Calculated properties

aluminium nitride (AlN), Zr_Al–Ti_Al pair, ground-state configuration in each charge state by DD-r2SCAN (remark: not checked against measurements) => algebraically smallest eigenvalue of Pij, the elastic dipole tensor, in the 0 charge state (positive if the crystal expands) 6.4 eV, P2 (q = 0), elastic dipole tensor eigenvalue with P1 ≤ P2 ≤ P3 (positive for expansion) 26.1 eV, highest principal component of the elastic dipole tensor, P_max (charge state 0, positive for expansion of the host) 26.1 eV
monoclinic hafnium(IV) oxide (P2_1/c), F_i–Nb_Hf pair, ground-state configuration in each charge state by r2SCAN (remark: not checked against measurements) => algebraically smallest eigenvalue of Pij, the elastic dipole tensor, in the 0 charge state (positive if the crystal expands) -5.5 eV, P2 (q = 0), elastic dipole tensor eigenvalue with P1 ≤ P2 ≤ P3 (positive for expansion) 0.3 eV, highest principal component of the elastic dipole tensor, P_max (charge state 0, positive for expansion of the host) 4.3 eV
bixbyite In2O3 (Ia-3), Mg on In's site next to N on O's site, in its lowest form at each charge by r2SCAN (remark: the supercell may bias an open shell's anisotropy; not checked against measurements) => lowest eigenvalue of the elastic dipole tensor in charge state +1, with the Fermi level at the VBM (positive for lattice expansion) -4.6 eV, middle of the three eigenvalues of the elastic dipole P, charge state q = +1, Fermi level pinned at the VBM, P > 0 for expansion 1.0 eV, highest elastic dipole principal value for the defect with charge +1, Fermi level at the top of the valence band (expansion positive) 2.5 eV
rutile GeO2 (P42/mnm), Pd on Ge's site, in its lowest form at each charge by r2SCAN (remark: the supercell may bias an open shell's anisotropy; not checked against measurements) => lowest eigenvalue of the elastic dipole tensor in charge state -1, with the Fermi level at the VBM (positive for lattice expansion) 7.8 eV, middle of the three eigenvalues of the elastic dipole P, charge state q = -1, Fermi level pinned at the VBM, P > 0 for expansion 14.2 eV, highest elastic dipole principal value for the defect with charge -1, Fermi level at the top of the valence band (expansion positive) 20.8 eV
CuAu-I ordered In0.5Ga0.5As, Va_As–Be_Ga pair, ordered phase of the alloy, minimum-energy defect configuration at each q by HSE06 (remark: not checked against measurements) => algebraically smallest eigenvalue of Pij, the elastic dipole tensor, in the 0 charge state (positive if the crystal expands) -17.3 eV, P2 (q = 0), elastic dipole tensor eigenvalue with P1 ≤ P2 ≤ P3 (positive for expansion) -6.9 eV, highest principal component of the elastic dipole tensor, P_max (charge state 0, positive for expansion of the host) -1.6 eV
monoclinic ZrO2 (P21/c), Ta on Zr's site next to a vacancy of O, in its lowest form at each charge by HSE06 (remark: the supercell may bias an open shell's anisotropy; not checked against measurements) => algebraically smallest eigenvalue of Pij, the elastic dipole tensor, in the 0 charge state (positive if the crystal expands) -6.9 eV, P2 (q = 0), elastic dipole tensor eigenvalue with P1 ≤ P2 ≤ P3 (positive for expansion) -5.6 eV, highest principal component of the elastic dipole tensor, P_max (charge state 0, positive for expansion of the host) -4.4 eV
4H-carborundum (P6_3mc), Sc_Si–Mg_Si pair, ground-state configuration in each charge state by r2SCAN (remark: the spin is unsure; not checked against measurements) => algebraically smallest eigenvalue of Pij, the elastic dipole tensor, in the 0 charge state (positive if the crystal expands) 19.7 eV, P2 (q = 0), elastic dipole tensor eigenvalue with P1 ≤ P2 ≤ P3 (positive for expansion) 25.3 eV, highest principal component of the elastic dipole tensor, P_max (charge state 0, positive for expansion of the host) 25.9 eV
sapphire (aluminum(III) oxide), F_O–C_O pair, ground-state configuration in each charge state by HSE06 (remark: the supercell may bias an open shell's anisotropy; not checked against measurements) => algebraically smallest eigenvalue of Pij, the elastic dipole tensor, in the 0 charge state (positive if the crystal expands) 8.1 eV, P2 (q = 0), elastic dipole tensor eigenvalue with P1 ≤ P2 ≤ P3 (positive for expansion) 11.3 eV, highest principal component of the elastic dipole tensor, P_max (charge state 0, positive for expansion of the host) 17.7 eV
rhombohedral perovskite lanthanum aluminium oxide, Sr_La–F_O pair, ground-state configuration in each charge state by r2SCAN (remark: rough, as the host's stress is far from linear; depends on the cell's size; not checked against measurements) => algebraically smallest eigenvalue of Pij, the elastic dipole tensor, in the 0 charge state (positive if the crystal expands) -5.5 eV, P2 (q = 0), elastic dipole tensor eigenvalue with P1 ≤ P2 ≤ P3 (positive for expansion) -4.1 eV, highest principal component of the elastic dipole tensor, P_max (charge state 0, positive for expansion of the host) 12.0 eV
gallium monoarsenide (GaAs), Va_Ga–Te_As pair, ground-state configuration in each charge state by DD-r2SCAN (remark: the spin is unsure) => algebraically smallest eigenvalue of Pij, the elastic dipole tensor, in the 0 charge state (positive if the crystal expands) -2.6 eV, P2 (q = 0), elastic dipole tensor eigenvalue with P1 ≤ P2 ≤ P3 (positive for expansion) -2.4 eV, highest principal component of the elastic dipole tensor, P_max (charge state 0, positive for expansion of the host) 2.3 eV
rutile tin(IV) oxide (P4_2/mnm), N_i, ground-state configuration along the migration path by PBEsol (remark: a rival form or path lies close; the supercell may bias an open shell's anisotropy; not checked against measurements) => lowest eigenvalue of the elastic dipole tensor in charge state +1, with the Fermi level at the VBM (positive for lattice expansion) -1.9 eV, middle of the three eigenvalues of the elastic dipole P, charge state q = +1, Fermi level pinned at the VBM, P > 0 for expansion 13.6 eV, highest elastic dipole principal value for the defect with charge +1, Fermi level at the top of the valence band (expansion positive) 22.2 eV
cubic Y2O3 (Ia-3), F on O's site next to Zr on Y's site, in its lowest form at each charge by HSE06 (remark: the supercell may bias an open shell's anisotropy; not checked against measurements) => lowest eigenvalue of the elastic dipole tensor in charge state -1, with the Fermi level at the VBM (positive for lattice expansion) 0.4 eV, middle of the three eigenvalues of the elastic dipole P, charge state q = -1, Fermi level pinned at the VBM, P > 0 for expansion 3.0 eV, highest elastic dipole principal value for the defect with charge -1, Fermi level at the top of the valence band (expansion positive) 7.3 eV
aluminium arsenide (AlAs), Va_Al–O_As pair, ground-state configuration in each charge state by r2SCAN (remark: the spin is unsure; not checked against measurements) => algebraically smallest eigenvalue of Pij, the elastic dipole tensor, in the 0 charge state (positive if the crystal expands) -20.0 eV, P2 (q = 0), elastic dipole tensor eigenvalue with P1 ≤ P2 ≤ P3 (positive for expansion) -20.0 eV, highest principal component of the elastic dipole tensor, P_max (charge state 0, positive for expansion of the host) -3.2 eV
ordered Hf0.5Zr0.5O2 (Pc), H_i–Y_Hf pair, ordered phase of the alloy, minimum-energy defect configuration at each q by r2SCAN (remark: the supercell may bias an open shell's anisotropy; not checked against measurements) => lowest eigenvalue of the elastic dipole tensor in charge state +1, with the Fermi level at the VBM (positive for lattice expansion) 8.2 eV, middle of the three eigenvalues of the elastic dipole P, charge state q = +1, Fermi level pinned at the VBM, P > 0 for expansion 13.9 eV, highest elastic dipole principal value for the defect with charge +1, Fermi level at the top of the valence band (expansion positive) 14.7 eV
beta-Ga2O3 (C2/m), Ca on Ga's site next to N on O's site, in its lowest form at each charge by DD-r2SCAN (remark: the supercell may bias an open shell's anisotropy; not checked against measurements) => lowest eigenvalue of the elastic dipole tensor in charge state +3, with the Fermi level at the VBM (positive for lattice expansion) 17.4 eV, middle of the three eigenvalues of the elastic dipole P, charge state q = +3, Fermi level pinned at the VBM, P > 0 for expansion 23.1 eV, highest elastic dipole principal value for the defect with charge +3, Fermi level at the top of the valence band (expansion positive) 33.5 eV
gallium mononitride (GaN), Sn_Ga–Mn_Ga pair, ground-state configuration in each charge state by DD-r2SCAN (remark: not checked against measurements) => lowest eigenvalue of the elastic dipole tensor in charge state +1, with the Fermi level at the VBM (positive for lattice expansion) 4.6 eV, middle of the three eigenvalues of the elastic dipole P, charge state q = +1, Fermi level pinned at the VBM, P > 0 for expansion 12.3 eV, highest elastic dipole principal value for the defect with charge +1, Fermi level at the top of the valence band (expansion positive) 15.2 eV
alpha-quartz silicon(IV) oxide (P3_221), Va_Si–Va_O pair, ground-state configuration in each charge state by HSE06 (remark: the supercell may bias an open shell's anisotropy; depends on the cell's size; not checked against measurements) => lowest eigenvalue of the elastic dipole tensor in charge state -1, with the Fermi level at the VBM (positive for lattice expansion) -27.8 eV, middle of the three eigenvalues of the elastic dipole P, charge state q = -1, Fermi level pinned at the VBM, P > 0 for expansion 0.6 eV, highest elastic dipole principal value for the defect with charge -1, Fermi level at the top of the valence band (expansion positive) 10.6 eV
zircon (ZrSiO4), Ca_i, ground-state configuration along the migration path by r2SCAN (remark: not checked against measurements) => lowest eigenvalue of the elastic dipole tensor in charge state +2, with the Fermi level at the VBM (positive for lattice expansion) 9.4 eV, middle of the three eigenvalues of the elastic dipole P, charge state q = +2, Fermi level pinned at the VBM, P > 0 for expansion 24.4 eV, highest elastic dipole principal value for the defect with charge +2, Fermi level at the top of the valence band (expansion positive) 30.2 eV
germanium (Ge), O_i–S_Ge pair, ground-state configuration in each charge state by HSE06 => lowest eigenvalue of the elastic dipole tensor in charge state +2, with the Fermi level at the VBM (positive for lattice expansion) 3.0 eV, middle of the three eigenvalues of the elastic dipole P, charge state q = +2, Fermi level pinned at the VBM, P > 0 for expansion 4.5 eV, highest elastic dipole principal value for the defect with charge +2, Fermi level at the top of the valence band (expansion positive) 14.4 eV
magnesium monoxide (MgO), Li_Mg–Al_Mg pair, ground-state configuration in each charge state by HSEsol (remark: not checked against measurements) => algebraically smallest eigenvalue of Pij, the elastic dipole tensor, in the 0 charge state (positive if the crystal expands) -5.9 eV, P2 (q = 0), elastic dipole tensor eigenvalue with P1 ≤ P2 ≤ P3 (positive for expansion) -4.8 eV, highest principal component of the elastic dipole tensor, P_max (charge state 0, positive for expansion of the host) -4.7 eV
HfSiO4 (I41/amd), Al on Si's site next to F on O's site, in its lowest form at each charge by HSE06 (remark: not checked against measurements) => algebraically smallest eigenvalue of Pij, the elastic dipole tensor, in the 0 charge state (positive if the crystal expands) 2.2 eV, P2 (q = 0), elastic dipole tensor eigenvalue with P1 ≤ P2 ≤ P3 (positive for expansion) 6.4 eV, highest principal component of the elastic dipole tensor, P_max (charge state 0, positive for expansion of the host) 12.2 eV
elemental silicon (Si), Ni_i–Ga_Si pair, ground-state configuration in each charge state by r2SCAN => algebraically smallest eigenvalue of Pij, the elastic dipole tensor, in the 0 charge state (positive if the crystal expands) 1.1 eV, P2 (q = 0), elastic dipole tensor eigenvalue with P1 ≤ P2 ≤ P3 (positive for expansion) 5.7 eV, highest principal component of the elastic dipole tensor, P_max (charge state 0, positive for expansion of the host) 9.2 eV
hexagonal lanthanum sesquioxide (P-3m1), Va_O–Sr_La pair, ground-state configuration in each charge state by DD-r2SCAN (remark: the supercell may bias an open shell's anisotropy; not checked against measurements) => algebraically smallest eigenvalue of Pij, the elastic dipole tensor, in the 0 charge state (positive if the crystal expands) 2.5 eV, P2 (q = 0), elastic dipole tensor eigenvalue with P1 ≤ P2 ≤ P3 (positive for expansion) 5.8 eV, highest principal component of the elastic dipole tensor, P_max (charge state 0, positive for expansion of the host) 6.7 eV
indium monophosphide (InP), Si_In–Cd_In pair, ground-state configuration in each charge state by HSE06 => algebraically smallest eigenvalue of Pij, the elastic dipole tensor, in the 0 charge state (positive if the crystal expands) -7.9 eV, P2 (q = 0), elastic dipole tensor eigenvalue with P1 ≤ P2 ≤ P3 (positive for expansion) -7.5 eV, highest principal component of the elastic dipole tensor, P_max (charge state 0, positive for expansion of the host) -7.1 eV
fluorite calcium difluoride, Cr_i, ground-state configuration along the migration path by PBEsol (remark: the supercell may bias an open shell's anisotropy; not checked against measurements) => lowest eigenvalue of the elastic dipole tensor in charge state +3, with the Fermi level at the VBM (positive for lattice expansion) 14.4 eV, middle of the three eigenvalues of the elastic dipole P, charge state q = +3, Fermi level pinned at the VBM, P > 0 for expansion 20.0 eV, highest elastic dipole principal value for the defect with charge +3, Fermi level at the top of the valence band (expansion positive) 22.0 eV
zinc-blende GaP (F-43m), interstitial Au, in the lowest form on its migration path by r2SCAN (remark: a rival form or path lies close; not checked against measurements) => lowest eigenvalue of the elastic dipole tensor in charge state -1, with the Fermi level at the VBM (positive for lattice expansion) 9.8 eV, middle of the three eigenvalues of the elastic dipole P, charge state q = -1, Fermi level pinned at the VBM, P > 0 for expansion 10.7 eV, highest elastic dipole principal value for the defect with charge -1, Fermi level at the top of the valence band (expansion positive) 17.7 eV
cubic boron monoarsenide, Ni_B, ground-state configuration in each charge state by r2SCAN (remark: not checked against measurements) => lowest eigenvalue of the elastic dipole tensor in charge state -1, with the Fermi level at the VBM (positive for lattice expansion) 5.6 eV, middle of the three eigenvalues of the elastic dipole P, charge state q = -1, Fermi level pinned at the VBM, P > 0 for expansion 6.2 eV, highest elastic dipole principal value for the defect with charge -1, Fermi level at the top of the valence band (expansion positive) 15.0 eV